crystal; symmetry; theory; remark; ΔE_mix vs. Pmmn Mo2N and Pmmn W2N [meV per atom]
orthorhombic ordered Mo0.5W1.5N; #25; LAK; doubtful: it includes the strain energy of another functional's geometry; 5.291